Calculated properties

DFT-r2SCAN gives HfNb₃Co₈ (P3m1) a mean Bader charge (Hf) of 1.48 e, a mean Bader charge (Nb) of 0.88 e and a mean Bader charge (Co) of -0.52 e.
DFT-r2SCAN predicts that Pa2O2Se (P-3m1) has a mean Bader charge (Pa) of 2.11 e, a mean Bader charge (O) of -1.39 e and a mean Bader charge (Se) of -1.44 e.
r²SCAN+rVV10 predicts that K₂LiNp₃S₈ (P1) has a mean Bader charge (K) of 0.85 e, a mean Bader charge (Li) of 0.91 e, a mean Bader charge (Np) of 2.04 e and a mean Bader charge (S) of -1.09 e.
DFT-r2SCAN predicts that Mo₂CrPd₈ (C2/m) has a mean Bader charge (Mo) of 0.84 e, a mean Bader charge (Cr) of 1.00 e and a mean Bader charge (Pd) of -0.33 e.
DFT-r2SCAN gives Y₄ScPd₅ (P4/mmm) a mean Bader charge (Y) of 1.64 e, a mean Bader charge (Sc) of 1.60 e and a mean Bader charge (Pd) of -1.64 e.
DFT-r2SCAN predicts that Pd₂Cu₂Au₃ (C2/m) has a mean Bader charge (Pd) of -0.05 e, a mean Bader charge (Cu) of 0.35 e and a mean Bader charge (Au) of -0.20 e.
DFT-r2SCAN predicts that ThZnGe2 (I4/mmm) has a mean Bader charge (Th) of 1.71 e, a mean Bader charge (Zn) of 0.12 e and a mean Bader charge (Ge) of -0.92 e.
DFT-r2SCAN predicts that Ba7La (Fm-3m) has a mean Bader charge (Ba) of 0.23 e and a mean Bader charge (La) of -1.50 e.
DFT-r2SCAN gives Sc3ZrCo4 (P4/mmm) a mean Bader charge (Sc) of 1.44 e, a mean Bader charge (Zr) of 1.31 e and a mean Bader charge (Co) of -1.41 e.
DFT-r2SCAN gives Zr₇P₄ (C2/m) a mean Bader charge (Zr) of 1.11 e and a mean Bader charge (P) of -1.95 e.
r²SCAN+rVV10 predicts that PdSb4 (P21/c) has a mean Bader charge (Pd) of -0.45 e and a mean Bader charge (Sb) of 0.11 e.
DFT-r2SCAN gives Zr₂InN (Cmcm) a mean Bader charge (Zr) of 1.40 e, a mean Bader charge (In) of -0.83 e and a mean Bader charge (N) of -1.96 e.
r²SCAN+rVV10 gives HfTaTe₄ (C2/m) a mean Bader charge (Hf) of 1.72 e, a mean Bader charge (Ta) of 1.38 e and a mean Bader charge (Te) of -0.78 e.
r²SCAN+rVV10 predicts that Mn₂ZrTe₄ (C2/m) has a mean Bader charge (Mn) of 0.96 e, a mean Bader charge (Zr) of 1.73 e and a mean Bader charge (Te) of -0.91 e.
DFT-r2SCAN gives Sr₆Ga₅ (Immm) a mean Bader charge (Sr) of 1.25 e and a mean Bader charge (Ga) of -1.50 e.
r²SCAN+rVV10 predicts that PbSnTe₂ (R3̄m) has a mean Bader charge (Pb) of 0.73 e, a mean Bader charge (Sn) of 0.73 e and a mean Bader charge (Te) of -0.73 e.